DFT results

1. MoMnGaC (space group P$\bar{3}$m1, #164): PBEsol+DMFT highest long-lived on-site d-electron moment in the paramagnetic (PM) phase 1.864 Bohr magnetons, maximum short-time (τ = 0) d-shell moment 2.557 Bohr magnetons
2. CaPbSn2Te4 (space group Imma): DFT-LDA (remark: doubtful: it includes the strain energy of another functional's geometry) ΔH$_f$ -0.6 eV per atom
3. delafossite CuAlO2 (space group R-3m), In substituting for Cu, 1 in 7: HSE06 hybrid DFT (remark: doubtful: it includes the strain energy of another functional's geometry) ΔE$_{sub}$ 1.5 eV
4. Ti$_3$Si$_5$C$_8$ (space group Pm, #6): TASK calculated width of the largest electronic gap close to E$_F$ 1.605 eV, calculated gap between the highest occupied and lowest unoccupied levels 1.605 eV
5. Sb$_2$OSTe (space group C2/m, #12): DFT-LDA (remark: doubtful: it includes the strain energy of another functional's geometry) ΔH$_f$ -0.6 eV per atom
6. TiZrTaSe$_6$, sheet: DFT-LDA work function φ 5.4 eV
7. Sr2Ag3Zn (space group Fmmm), Mg substituting for Zn, 1 in 6: HSE06 hybrid DFT ΔE$_{sub}$ 0.3 eV
8. Cu$_3$AgHg$_2$Sn$_2$Te$_8$ (space group C2, #5): WC (remark: doubtful: it includes the strain energy of another functional's geometry) ΔH$_f$ 0.0 eV per atom
9. Na$_2$CdSiSe$_4$ (space group I$\bar{4}$, #82), Bi dopant on a Si site (Bi$_{\mathrm{Si}}$), 1 in 4: DFT (PBEsol) net spin magnetisation per cell 0.926 Bohr magnetons, highest spin magnetic moment among all atomic sites 0.114 Bohr magnetons
10. Mo$_4$Al$_3$SiGe$_4$ (space group Imm2, #44): r2SCAN meta-GGA cell volume per atom 15 Å³/atom
11. Rb$_2$ThCl$_2$I$_4$ (space group C2/m, #12), neutral O in an interstitial position (O$_{\mathrm{i}}$), 36-atom cell, from the pure elements: HSE06 hybrid DFT E$_{form}$ -0.8 eV
12. Sr$_4$Zn$_2$AlSi$_5$ (space group P$\bar{6}$m2, #187), Ga dopant on a Zn site (Ga$_{\mathrm{Zn}}$), 1 in 6: r²SCAN+SOC (remark: doubtful: the cells may differ in a second way, such as a distortion that only some of them made, so their differences needn't come from the stated change) density of states within about 0.4 eV of the Fermi energy 0.342 states/eV per atom